Computed values

Al1 In3 N2 Sb2 (#25), uniaxial [010] strain of -0.8% by PET-MAD-S 1.6 (machine-learned potential) => energy relative to the unstrained cell 0.256 meV/atom, uniaxial stress, positive in tension -0.467 GPa
AlB2N2P (P3m1) by r²SCAN (remark: without LO-TO splitting) => top optical phonon 983 cm-1